LiNiO4Sb (P4122, No. 91) | HSE06 | calculated smallest valence-to-conduction band separation at the same k-point 3.98 eV | D_calc 5.36 g/cc | decomposition energy (negative if stable) -19 meV per atom
Li3Nb8O22Tl (P1, No. 1) | r²SCANh | cell volume per atom 12.2 A^3/atom
SrCa3Pt (Pbcm), (104) surface | r²SCAN | E_vac − EF 2.84 eV
Ga2O7Sn2 (P21/c, No. 14) | HSE06 | calculated smallest valence-to-conduction band separation at the same k-point 3.39 eV
SrNiGe2 (Cmcm) | r²SCAN | cell volume per atom 19.7 A^3/atom
Mg5Pr (P6/mmm, No. 191) | r²SCAN | B0 38 GPa
Zr7Mo(P2O7)8 (P-1) | PBE0 | cell volume per atom 14.9 A^3/atom
Ni3P2 (C2/m, No. 12) | r²SCAN | formation enthalpy -0.44 eV/atom
O5Pb2U (P21/c, No. 14) | HSE06 | calculated smallest valence-to-conduction band separation at the same k-point 3.01 eV | calculated SOC-corrected band gap 2.79 eV
CdAlSbS (Pca21), (010) surface, slab: large | the study of adsorption in HSE06+D4 (starting from r²SCAN+rVV10's structures) | CO adsorption energy (HSE06+D4) -0.28 eV
Pd6Si4Y (P-6m2, No. 187) | r²SCAN | cell volume per atom 15.3 A^3/atom
CoCuZr4 (P4/mcc, No. 124) | LDA | cell volume per atom 17.5 A^3/atom
calcium tantalum oxynitride (CaTaO2N) (Pna21, No. 33) | r²SCAN | B0 161 GPa
Nb5Si3B (P63/mcm), (11-20) surface | r²SCAN | surface formation energy 2.47 J m⁻²
GdPtSn (P-62m, No. 189) | r²SCAN | shear modulus of elasticity 57 GPa | tensile modulus 146 GPa
Rb2CN2 (C2/m) | r²SCAN+rVV10 | shear modulus of elasticity 10 GPa | tensile modulus 26 GPa
wurtzite beryllium oxide | HSEsol | calculated smallest valence-to-conduction band separation at the same k-point 9.68 eV | D_calc 3.09 g/cc; vs experiment: band gap = 10.5 eV (300 K, average over anisotropy), density = 3 g/cm³ (fiber)
CuGe2LaLi (I-4m2, No. 119) | r²SCAN | shear modulus of elasticity 57 GPa | tensile modulus 138 GPa
Na3Au2Sn (Fmm2) | r²SCAN | formation enthalpy -0.34 eV/atom
HLaSn (Cmcm, No. 63) | r²SCAN | D_calc 6.73 g/cc | decomposition energy (negative if stable) -47 meV per atom | crystal binding energy relative to isolated atoms 4.01 eV/atom | DOS at EF 0.23 per eV per atom
Cu2La (P6/mmm, No. 191) | r²SCAN | shear modulus of elasticity 18 GPa | tensile modulus 49 GPa
Pd8IrSe15 (P1) | r²SCAN+rVV10 | D_calc 7.82 g/cc | decomposition energy (negative if stable) 128 meV per atom | crystal binding energy relative to isolated atoms 3.71 eV/atom | DOS at EF 0.43 per eV per atom
N40PbSi29 (Pm, No. 6) | r²SCAN | formation enthalpy -1.18 eV/atom
Ba16GeSe32Ti7 (Cm, No. 8) | HSEsol | formation enthalpy -1.86 eV/atom